r2SCAN+rVV10 gives P-3m1 BaMg2Bi2(0001) on F-43m AlAs(110) a work of separation per unit area of 0.77 J m-2, a shortest film–substrate distance of 2.54 Å and a potential step due to the interface dipole of -1.10 eV.
r2SCAN+rVV10 gives a cubic Cs2SnCl6(100)/tetragonal SrMoO4(001) stack a work of separation per unit area of 0.22 J m-2, a shortest film–substrate distance of 3.05 Å and a potential step due to the interface dipole of -0.61 eV.
r2SCAN+rVV10 gives a L10 MnPt(110)/rhombohedral Sb2TeSe2(0001) stack (remark: this method failed a lab check: work of separation) a work of separation per unit area of 1.22 J m-2.
r2SCAN+rVV10 gives a L10 MnPt(110)/cubic Cu3Au(110) stack a work of separation per unit area of 3.16 J m-2, a shortest film–substrate distance of 2.41 Å and a contact potential difference Φ(film) − Φ(substrate) of 0.10 eV.
r2SCAN+rVV10 predicts that a tetragonal SrHCl(001)/rocksaline MgMoN2(10-12) stack has a work of separation per unit area of 0.65 J m-2, a shortest film–substrate distance of 2.44 Å and a potential step due to the interface dipole of -0.87 eV.
r2SCAN+rVV10 gives a hexagonal TaB2(10-12)/tetragonal CdGeAs2(101) stack (remark: this method failed a lab check: work of separation) a work of separation per unit area of 2.32 J m-2.
r2SCAN+rVV10 predicts that a hexagonal LaZn5(10-10)/orthorhombic BaTiO3(100) stack (remark: this method failed a lab check: work of separation) has a work of separation per unit area of 2.23 J m-2.
r2SCAN+rVV10 predicts that a cubic CdS(100)/hexagonal MoTe2(0001) stack has a work of separation per unit area of 0.33 J m-2, a shortest film–substrate distance of 3.12 Å and a potential step due to the interface dipole of 0.45 eV.
r2SCAN+rVV10 predicts that a cubic ZnAl2O4(110)/γ-Bi2MoO6(100) stack has a work of separation per unit area of 1.89 J m-2, a shortest film–substrate distance of 1.84 Å and a potential step due to the interface dipole of -0.01 eV.
r2SCAN+rVV10 predicts that a hexagonal La(0001)/rhombohedral ZnSnF6(01-12) stack (remark: this method failed a lab check: work of separation) has a work of separation per unit area of 6.61 J m-2.
r2SCAN+rVV10 predicts that a hexagonal BN(0001)/trigonal BaZnO2(10-10) stack has a work of separation per unit area of 0.59 J m-2, a shortest film–substrate distance of 1.52 Å and a potential step due to the interface dipole of 1.87 eV.
r2SCAN+rVV10 predicts that a c-BN(110)/cubic Sc2O3(110) stack has a work of separation per unit area of 1.88 J m-2, a shortest film–substrate distance of 1.49 Å and a potential step due to the interface dipole of 2.69 eV.
r2SCAN+rVV10 predicts that a tetragonal ZrH2(101)/trigonal CaMg2As2(0001) stack (remark: this method failed a lab check: work of separation) has a work of separation per unit area of 0.91 J m-2.
r2SCAN+rVV10 predicts that a tetragonal TiAl3(001)/orthorhombic Bi2GeO5(100) stack (remark: this method failed a lab check: work of separation) has a work of separation per unit area of 3.47 J m-2.
r2SCAN+rVV10 predicts that a hexagonal CdSe(11-20)/X1-La2SiO5(100) stack has a work of separation per unit area of 0.75 J m-2, a shortest film–substrate distance of 2.36 Å and a potential step due to the interface dipole of 1.93 eV.
r2SCAN+rVV10 gives Cmcm ZrSi2(010) on Pmc21 AlGaN2(100) [wurtzite (11-20)] (remark: this method failed a lab check: work of separation) a work of separation per unit area of 3.16 J m-2.
r2SCAN+rVV10 gives the Sc(0001)/β-gallia-type Ga2O3(100) interface (remark: this method failed its lab check) an interface separation energy of 2.31 J m-2, a W_adh (upper limit 2 × metal surface energy) of 2.31 J m-2 and a Young's contact angle of 57 deg.
r2SCAN+rVV10 predicts that a half-Heusler YNiSb(110)/SiC(110) (F-43m) stack has a work of separation per unit area of 2.62 J m-2, a shortest film–substrate distance of 1.99 Å and a potential step due to the interface dipole of -1.49 eV.
r2SCAN+rVV10 predicts that the Sr(001)/TaN-terminated ε-TaN-type TaN(0001) interface (remark: this method failed its lab check) has an interface separation energy of 2.63 J m-2, a W_adh (upper limit 2 × metal surface energy) of 0.84 J m-2 and a Young's contact angle of 0 deg.
r2SCAN+rVV10 predicts that a WC-type MoP(10-10)/hexagonal CaTa4O11(10-12) stack (remark: this method failed a lab check: work of separation) has a work of separation per unit area of 0.77 J m-2.
r2SCAN+rVV10 predicts that Fm-3m TiC(100) on P6222 NbSi2(10-10) has a work of separation per unit area of 2.48 J m-2, a shortest film–substrate distance of 1.83 Å and a contact potential difference Φ(film) − Φ(substrate) of 0.13 eV.
r2SCAN+rVV10 gives a hexagonal Zr(0001)/hexagonal BN(0001) stack (remark: this method failed a lab check: work of separation) a work of separation per unit area of 0.72 J m-2.
r2SCAN+rVV10 predicts that a hexagonal Mn5Ge3(10-10)/tetragonal AlInP2(100) [zincblende (110)] stack (remark: this method failed a lab check: work of separation) has a work of separation per unit area of 1.24 J m-2.
r2SCAN+rVV10 gives a tetragonal MoO2(100)/cubic SiGe(110) stack (remark: this method failed a lab check: work of separation) a work of separation per unit area of 1.59 J m-2.